DFT results

HgCd3STe3 (R3m) / r2SCAN (remark: without LO-TO splitting) / highest optical phonon frequency at Γ 262 1/cm
Ti2Rh (I4/mmm), -3.6% biaxial strain in the (001) plane, other dimensions held / SG4 (remark: without LO-TO splitting) / highest optical phonon frequency at Γ 376 1/cm
CaZr2TeO8 (Cmmm), +3% biaxial strain in the (001) plane / HSEsol (remark: without LO-TO splitting) / highest optical phonon frequency at Γ 770 1/cm
Ni3Si (Pm-3m), +1% uniaxial strain along [110] / HSE03 (remark: without LO-TO splitting) / highest optical phonon frequency at Γ 331 1/cm
rhombohedral CoNiGe4 (R-3m, No. 166) / HSE06 (remark: without LO-TO splitting) / highest optical phonon frequency at Γ 255 1/cm
tetragonal Ir2CuZn (P4mm, No. 99), +0.75% uniaxial strain along [100] / MACE-MPA-0 (machine-learned potential) (remark: without LO-TO splitting) / highest optical phonon frequency at Γ 198 1/cm
Os4Si3Ge (R3), on the lattice of V4Si3Ge / HSE06 (remark: without LO-TO splitting) / highest optical phonon frequency at Γ 496 1/cm
orthorhombic V2BC (Amm2, No. 38), on the lattice of Ti2BC / PBEsol (remark: without LO-TO splitting) / highest optical phonon frequency at Γ 632 1/cm
trigonal Cs2PbF6 (P-3m1, No. 164) / PBE0 (remark: without LO-TO splitting) / highest optical phonon frequency at Γ 517 1/cm
2H-TaSe2 (P63/mmc), +2.25% shear strain between [1-100] and [0001] / r2SCAN+D3(BJ) (remark: without LO-TO splitting) / highest optical phonon frequency at Γ 267 1/cm
gamma-InSe (R3m), at 3 GPa / PET-OMat-S+D3(BJ) (machine-learned potential) (remark: without LO-TO splitting) / highest optical phonon frequency at Γ 235 1/cm; vs experiment: InSe (γ (3R), R3m) at ambient pressure: highest zone-centre phonon = 225 cm⁻¹ (single crystal, A1 nonpolar mode, Raman scattering)
tetragonal AgNi2Ga (P4/mmm, No. 123) / HSE06 (remark: without LO-TO splitting) / highest optical phonon frequency at Γ 250 1/cm
rhombohedral ordered InAs0.8Sb0.2 (R3m, No. 160), +0.75% uniaxial strain along [11-20] / PBEsol (remark: without LO-TO splitting) / highest optical phonon frequency at Γ 215 1/cm
rhombohedral BaPbSe2 (R-3m, No. 166) / r2SCAN (remark: without LO-TO splitting) / highest optical phonon frequency at Γ 142 1/cm
cubic ordered Mg0.75Hg0.25Te (P-43m, No. 215), at 2 GPa / r2SCAN (remark: without LO-TO splitting) / highest optical phonon frequency at Γ 282 1/cm
Sc2AsTe (R-3m) / r2SCAN (remark: without LO-TO splitting) / highest optical phonon frequency at Γ 251 1/cm